Computed values

amorphous In-Ga-Zn-O (In:Ga:Zn = 2:1:2), O atom (bonded to 2 In and 1 Ga; 3.02 Å from the defect) at an O vacancy holding one H (charge -1; as H on metal; the missing O was bonded to 1 In, 1 Ga and 1 Zn; nearest metals Ga at 1.8 Å, Zn at 1.9 Å, Zn at 2.5 Å, In at 2.7 Å and Ga at 3.6 Å) by r2SCAN meta-GGA (remark: not checked against measurements; a learned potential made the glass; it may ionize in a larger cell; metals trap two of the electrons, and in HSE06 such forms are almost never as stable as charge +1; without the cell's charged background, about 0.2 eV higher per unit of positive charge; with the core hole its sign may differ) -> initial-state O 1s binding-energy shift (relative to its element's mean in the defect-free film) 0.08 eV, initial-state O 1s binding-energy shift (relative to the same atom without the defect) -0.44 eV
amorphous ternary oxide containing gallium and zinc in a mole ratio of 1 to 1, O atom (bonded to 3 Ga and 1 Zn; 2.46 Å from the defect) at an O vacancy holding one H (charge -1; as H on metal; the missing O was bonded to 1 Ga and 3 Zn; nearest metals Zn at 1.7 Å, Zn at 1.9 Å, Ga at 2.2 Å, Zn at 2.6 Å and Ga at 3.2 Å) by r2SCAN meta-GGA (remark: not checked against measurements; a learned potential made the glass; metals trap two of the electrons; without the cell's charged background, about 0.2 eV higher per unit of positive charge; with the core hole its sign may differ) -> initial-state O 1s binding-energy shift (relative to its element's mean in the defect-free film) -0.05 eV, initial-state O 1s binding-energy shift (relative to the same atom without the defect) -0.17 eV